Calculated properties

With ωB97M-V/SMD//B3LYP-D4 with no outer waters, we obtain for the equilibrium in water between reactants [WO3(OH)]⁻ + H2O2 and products [WO2(O2)(OH)]⁻ + H2O (ligand, in any protonation state: peroxide) (remark: not checked against measurements, and ωB97M-V/SMD's mean absolute error on binding constants is 8.1 log units) a log10 of the equilibrium constant at 25 °C of 4.5 and a standard Gibbs energy of reaction at 25 °C of -25.9 kJ/mol. With RPBE//r2SCAN+rVV10, we obtain for the etch step (*O)3Si(SH) + HF(g) → (*O)3SiF + H2S(g) (HF replacing SH) on hydroxylated (101) face of α-cristobalite (SiO2) bearing 4.9 Q³ silanols per nm² (simulation box with 1.63 nm² in-plane area) (remark: not checked against measurements) an adsorption energy before reaction (negative if bound) of -0.34 eV, a reaction energy (from the separated reactants to the separated products) of -0.87 eV, a reaction energy (from the separated reactants to the separated products, at the best site found) of -0.95 eV, a reaction energy (from the separated reactants to the adsorbed products, before desorption) of -0.86 eV and a desorption energy of the gaseous product of -0.02 eV. Calculations on BaCd (Pm-3m, #221) (r2SCAN-relaxed structure) with r2SCAN+SOC + Boltzmann transport with a constant mean free path (remark: the same calculation in r2SCAN missed its lab check) yield an ordinary weak-field Hall coefficient at 295 K (negative if electron-like) of 1.82 ×10⁻¹⁰ m³/C. Calculations on a Ga atom (bonded to 4 O at 1.81 to 1.85 Å) in amorphous InGaZnO4 of low density (5.24 g/cm³) (defect-free, quenched sample 5) with r²SCAN (remark: such values missed their lab check; a learned potential made the glass) yield a quadrupole coupling C_Q of ⁷¹Ga of 12.8 MHz and a field-gradient asymmetry η of 0.68. Calculations on an isolated neutral Se–Mo atom pair (lowest state identified, spin-unrestricted SCF) with scalar-relativistic r2SCAN yield an expectation value of S² (1.3 Å apart) of 2.01, an expectation value of S² (1.4 Å apart) of 1.01, an expectation value of S² (1.5 Å apart) of 1.01, an expectation value of S² (1.6 Å apart) of 1.01, an expectation value of S² (1.8 Å apart) of 6.03 and an expectation value of S² (2 Å apart) of 6.07. Calculations on the reaction SiFN(CH3)2* → N(CH3)2* + SiF* on Ni-terminated δ-Ni2Si(100) (axes b < a < c) with RPBE//rev-vdW-DF2 (remark: not checked against measurements) yield a reaction energy (each species adsorbed separately) of 0.39 eV. With r2SCAN+rVV10, we obtain for K adatom on a free-standing 1H-MoS2 monolayer with a nearest-neighbour S divacancy in the top layer (at the first-order saddle point of the penetration path) a height above the sheet's mid-plane of -0.70 Å, a Bader charge of K of 0.64 e, a Hirshfeld moment of K of 0.02 μB, a net spin moment of 1 μB, a shortest K-S distance of 2.61 Å and a shortest K-Mo distance of 2.77 Å. Calculations on the aqueous cleavage of the Si-Si bond of Si(SiH3)2F-SiH3 (a cluster model of silicon) by water (3 further explicit waters, in pure water, associative path) with LC-ωPBE-D3(BJ)/SMD//B3LYP-D4 (remark: this method missed its lab check; the change with temperature is unreliable) yield a log10 of the Eyring rate per bond in s⁻¹ (80 °C, in pure water) of -5.2 and a log10 of the Eyring rate per bond in s⁻¹ (160 °C, in pure water) of -3.3. With rev-vdW-DF2, we obtain for the dissociation of adsorbed BHN(CH3)2 into adsorbed BN(CH3)2 and H on W(110) (remark: this method missed its lab check) an activation barrier from the adsorbed reactant of 0.38 eV. With HSE06 (relaxed in HSE06), we obtain for F on O's site in amorphous In-Zn oxide (In:Zn = 1:5) (at an O site originally bonded to Zn at 1.90 Å, Zn at 1.91 Å, Zn at 1.92 Å, In at 2.30 Å, Fermi level at the conduction band minimum, against ½F2 and ½O2) (remark: a learned potential made the glass; not checked against measurements; one site in one model; may include the glass's own relaxation; the ion has left its site, so it's more like an interstitial near a neutral vacancy) a formation energy (charge -1) of 0.29 eV. With DD-RSH-CAM, we obtain for Se-site Si (Si_Se) in wurtzite cadmium selenide (remark: a further charge may be stable) a highest stable charge of 4 e and a lowest stable charge of -1 e. With r2SCAN ΔSCF on r2SCAN+rVV10 geometries, we obtain for a C atom (bonded to H and 2 C, and to Mo of the surface) of intact adsorbed (benzene)(1,3-cyclohexadiene)ruthenium on clean Mo(110) (0.89 nm⁻² coverage) (remark: not checked against measurements; partly dissociated, with a bond stretched by over 18%) a core-level C 1s binding-energy shift (relative to C bonded to H, 2 C and Ru in gaseous Ru(C6H6)(chd), 1.42, 1.42 and 2.21 Å from its heavy neighbours, after adding the adsorbate-free surface's work function) of -2.13 eV, an initial-state part of the C 1s shift (relative to C bonded to H, 2 C and Ru in gaseous Ru(C6H6)(chd), 1.42, 1.42 and 2.21 Å from its heavy neighbours, after adding the adsorbate-free surface's work function) of 0.29 eV and a final-state (screening) part of the C 1s shift (relative to C bonded to H, 2 C and Ru in gaseous Ru(C6H6)(chd), 1.42, 1.42 and 2.21 Å from its heavy neighbours, after adding the adsorbate-free surface's work function) of -2.42 eV. Calculations on the aqueous equilibrium [Ce(C3H3O4)(H2O)7]²⁺ + H2O ⇌ [Ce(C3H2O4)(H2O)8]⁺ + H⁺ (ligand, in any protonation state: malonate) with ωB97M-V/SMD//B3LYP-D4 with 12 explicit outer waters (remark: this method missed its lab check; the method's mean absolute error on like measurements is 1.6 log units) yield a pKa at 25 °C of 2.6 and a standard Gibbs energy of reaction at 25 °C of 15.1 kJ/mol. With transition-state theory on optB88-vdW//r2SCAN+rVV10, we obtain for MoCl5 adsorbed on a full inhibitor layer of butylphosphonic acid (bound by BuPO3H2 → PC4H10O3* + H*; 3.8 per nm²) on bare TiSi2(001) in the C54 phase (1.57 nm² of surface per supercell) (remark: not checked against measurements; each molecule is taken to wait as the bound ion; the adsorbed precursor is ionized, so this holds only at about one per cell; the slab has a lower form; with estimated vibrations) a Arrhenius activation energy of molecular desorption (400 °C) of 1.86 eV, a log10 of the rate constant of molecular desorption in s⁻¹ (250 °C) of -1.1, a log10 of the rate constant of molecular desorption in s⁻¹ (400 °C) of 2.9 and a log10 of the rate constant of molecular desorption in s⁻¹ (550 °C) of 5.5. Calculations on the first intermediate in the aqueous cleavage of the Sn-O bond of Sn(OH)3-OSn(OH)3 (a cluster model of SnO2) by H3PO4 (3 further explicit waters, etchant at 1 mol/L, a path on which the metal first binds the new group; at this point: with the bond whole and a new group other than water on the metal) with ωB97M-V/SMD//B3LYP-D4 yield a Sn-O Wiberg bond order (bond to the leaving group) of 0.36, an intrinsic atomic orbital charge on the central Sn of 1.97 e and an intrinsic atomic orbital charge on the leaving O of -0.84 e. Calculations on wurtzite AlN with Zn on 8.33% of the cation sites and Hf on 8.33% of the cation sites ((0001) film at -3% biaxial strain, one quasi-random Al40Zn4Hf4N48 cell, single domain) with r2SCAN+rVV10 (remark: this method missed its lab check) yield a piezoelectric constant d33,f of a clamped film (along its normal) of 3.08 pm/V.